DFT results

Formula & Space group & System & Theory & Remark & Result & experiment \\
\hline
P$_{4}$Ta$_{2}$O$_{11}$ & No. 2 & - & r2SCAN & - & density 4.269 g/cm³; mean distance to the nearest neighbour 1.696 Å; lattice constant a 7.273 Å; lattice constant b 7.279 Å; lattice constant c 9.858 Å; mean distance from the P site to its first shell of neighbours 1.822 Å & - \\
krypton & No. 225 & - & HSE06+D3 & - & density 2.551 g/cm³; mean distance to the nearest neighbour 4.257 Å; lattice constant a 6.020 Å; shortest distance from Kr to another atom 4.257 Å & a = 5.68 Å (fcc, 82 K); Kr (solid, Fm-3m): density 2.82 g/cm³ (110 K) \\
BaCa$_{2}$Pb & No. 63 & - & r2SCAN & - & density 4.336 g/cm³; mean distance to the nearest neighbour 3.390 Å; lattice constant a 5.230 Å; lattice constant b 13.65 Å; lattice constant c 9.116 Å; mean distance from the Pb site to its 6 nearest neighbours 3.289 Å & - \\
BaRhSi & No. 198 & -3% biaxial strain in the (110) plane & r2SCAN & - & density 6.212 g/cm³; mean distance to the nearest neighbour 2.558 Å; shortest distance from Si to its first shell of neighbours 2.339 Å; longest distance from Si to its first shell of neighbours 2.389 Å; strain normal to the (110) plane 4.126 % & - \\
LaPtGeN & No. 129 & - & r2SCAN & - & density 9.917 g/cm³; mean distance to the nearest neighbour 2.150 Å; lattice constant a 4.004 Å; lattice constant c 8.788 Å; mean distance from the Pt site to its 4 nearest neighbours 2.485 Å & - \\
AgAlSe2 & Ibam & - & r2SCAN & - & density 4.926 g/cm³; mean distance to the nearest neighbour 2.505 Å; lattice constant a 6.234 Å; lattice constant b 10.61 Å; lattice constant c 5.968 Å; mean distance from the Al site to its 4 nearest neighbours 2.412 Å & AgAlSe2 (chalcopyrite, I-42d): density 5.07 g/cm³ (X-ray) \\
Ga$_{5}$N$_{2}$PSb$_{2}$ & No. 160 & at 10 GPa & r2SCAN & - & density 6.522 g/cm³; mean distance to the nearest neighbour 2.194 Å; shortest distance from P to its first shell of neighbours 2.299 Å; longest distance from P to its first shell of neighbours 2.458 Å; change in volume -15.50 % & - \\
TiMnIr$_{6}$ & No. 187 & - & r2SCAN & - & density 18.46 g/cm³; mean distance to the nearest neighbour 2.690 Å; lattice constant a 5.464 Å; lattice constant c 4.369 Å; mean distance from the Mn site to its 12 nearest neighbours 2.707 Å & - \\
La3Ag2NiGa2Sn & Imm2 & - & r2SCAN & - & density 7.515 g/cm³; mean distance to the nearest neighbour 2.848 Å; lattice constant a 8.411 Å; lattice constant b 13.25 Å; lattice constant c 7.528 Å & - \\
Sb$_{7}$GaP$_{2}$As$_{6}$ & No. 25 & - & r2SCAN & - & density 5.161 g/cm³; mean distance to the nearest neighbour 2.574 Å; lattice constant a 3.895 Å; lattice constant b 7.898 Å; lattice constant c 14.99 Å; mean distance from the Sb site to its 4 nearest neighbours 2.829 Å & - \\
In$_{2}$Ga$_{2}$PAs$_{3}$ & No. 9 & P1 order with 58% unlike pairs & HSE06 & - & density 5.204 g/cm³; mean distance to the nearest neighbour 2.475 Å; lattice constant a 14.28 Å; lattice constant b 8.274 Å; lattice constant c 8.260 Å; β of the conventional cell 125.2 ° & - \\
BaSrSb2O6 & Cm & - & r2SCAN & - & density 6.337 g/cm³; mean distance to the nearest neighbour 2.151 Å; lattice constant a 10.24 Å; lattice constant b 5.919 Å; lattice constant c 5.977 Å; β of the conventional cell 125.2 ° & - \\
Mn3Au4In & I4/mmm & - & PBEsol & not the ground state & density 13.40 g/cm³; mean distance to the nearest neighbour 2.746 Å; lattice constant a 4.480 Å; lattice constant c 13.19 Å; mean distance from the Au site to its 12 nearest neighbours 2.904 Å & - \\
ThRhAs & P-42m & - & r2SCAN & - & density 9.743 g/cm³; mean distance to the nearest neighbour 2.738 Å; lattice constant a 6.749 Å; lattice constant c 6.133 Å & - \\
epsilon-iron monosilicide & - & -4.5% biaxial strain in the (110) plane & HSE06 & - & density 7.073 g/cm³; mean distance to the nearest neighbour 2.185 Å; shortest distance from Fe to its first shell of neighbours 2.163 Å; longest distance from Fe to its first shell of neighbours 2.714 Å; strain normal to the (110) plane 2.647 % & unstrained FeSi (P213): density 6.1 g/cm³ \\
FeAu & No. 166 & spins alternating (0001) planes & PBEsol & - & density 14.41 g/cm³; mean distance to the nearest neighbour 2.713 Å & - \\
VWAs$_{2}$ & No. 26 & - & r2SCAN & - & density 10.15 g/cm³; mean distance to the nearest neighbour 2.472 Å; lattice constant a 3.392 Å; lattice constant b 6.252 Å; lattice constant c 5.933 Å; mean distance from the W site to its 10 nearest neighbours 2.738 Å & - \\
Al3P2Sb & Immm & - & r2SCAN & - & density 3.949 g/cm³; mean distance to the nearest neighbour 2.490 Å; lattice constant a 3.583 Å; lattice constant b 5.340 Å; lattice constant c 11.63 Å; mean distance from the P site to its 6 nearest neighbours 2.574 Å & - \\
IrNi4 & I4/mmm & - & PBEsol & - & density 12.61 g/cm³; mean distance to the nearest neighbour 2.464 Å; lattice constant a 2.573 Å; lattice constant c 16.99 Å; mean distance from the Ir site to its 12 nearest neighbours 2.561 Å & - \\
InGaAl4Bi4P2 & Cm & - & r2SCAN & - & density 5.751 g/cm³; mean distance to the nearest neighbour 2.554 Å; lattice constant a 22.49 Å; lattice constant b 4.309 Å; lattice constant c 7.524 Å; β of the conventional cell 109.5 ° & - \\
Cu$_{5}$Al$_{6}$ & No. 71 & - & r2SCAN & - & density 5.314 g/cm³; mean distance to the nearest neighbour 2.516 Å; lattice constant a 4.112 Å; lattice constant b 5.926 Å; lattice constant c 12.30 Å; mean distance from the Cu site to its first shell of neighbours 2.684 Å & - \\
Sn$_{2}$HfH$_{8}$ & No. 12 & - & rev-vdW-DF2 & - & density 5.685 g/cm³; mean distance to the nearest neighbour 2.001 Å; lattice constant a 9.610 Å; lattice constant b 7.211 Å; lattice constant c 3.574 Å; β of the conventional cell 90.11 ° & - \\
CdGePSb & No. 1 & P1 order with 58% unlike pairs & r2SCAN & - & density 5.239 g/cm³; mean distance to the nearest neighbour 2.482 Å; lattice constant a 7.203 Å; lattice constant b 7.208 Å; lattice constant c 8.609 Å & - \\
CsGdTe$_{2}$ & No. 194 & - & PBEsol & - & density 5.884 g/cm³; mean distance to the nearest neighbour 3.262 Å; lattice constant a 4.507 Å; lattice constant c 17.50 Å; mean distance from the Te site to its 3 nearest neighbours 3.102 Å & - \\
MgGa2Se4 & R3m & - & HSE06 & - & density 5.003 g/cm³; mean distance to the nearest neighbour 2.518 Å; lattice constant a 7.655 Å; lattice constant c 18.82 Å; mean distance from the Se site to its 4 nearest neighbours 2.592 Å & - \\
WSnS$_{2}$Se$_{2}$ & No. 187 & - & r2SCAN+D3(BJ) & - & density 6.776 g/cm³; mean distance to the nearest neighbour 2.561 Å; lattice constant a 3.439 Å; lattice constant c 12.55 Å; mean distance from the Sn site to its 6 nearest neighbours 2.561 Å & - \\
Ga$_{2}$BP$_{2}$As & No. 119 & - & r2SCAN & - & density 4.444 g/cm³; mean distance to the nearest neighbour 2.228 Å; lattice constant a 3.654 Å; lattice constant c 16.07 Å; mean distance from the Ga site to its 4 nearest neighbours 2.349 Å & - \\
VTaSi & No. 139 & - & r2SCAN & - & density 9.233 g/cm³; mean distance to the nearest neighbour 2.507 Å; lattice constant a 3.722 Å; lattice constant c 13.50 Å; mean distance from the V site to its 5 nearest neighbours 2.613 Å & - \\
LaScPd$_{2}$InGa & No. 11 & - & r2SCAN & - & density 7.540 g/cm³; mean distance to the nearest neighbour 2.739 Å; lattice constant a 7.070 Å; lattice constant b 4.508 Å; lattice constant c 8.045 Å; β of the conventional cell 93.33 ° & - \\
ZnGeIn$_{2}$O$_{5}$ & No. 156 & - & r2SCAN+rVV10 & - & density 6.595 g/cm³; mean distance to the nearest neighbour 2.174 Å; lattice constant a 3.279 Å; lattice constant c 12.11 Å; mean distance from the Zn site to its 6 nearest neighbours 2.202 Å & - \\
PtCoCu$_{2}$Al$_{6}$ & No. 156 & - & r2SCAN & - & density 6.165 g/cm³; mean distance to the nearest neighbour 2.428 Å; lattice constant a 4.121 Å; lattice constant c 9.944 Å; mean distance from the Co site to its 11 nearest neighbours 2.552 Å & - \\
Sn3Sc6Te11Se & Cm & - & r2SCAN+rVV10 & - & density 5.465 g/cm³; mean distance to the nearest neighbour 2.912 Å; lattice constant a 7.295 Å; lattice constant b 12.63 Å; lattice constant c 14.11 Å; β of the conventional cell 99.92 ° & - \\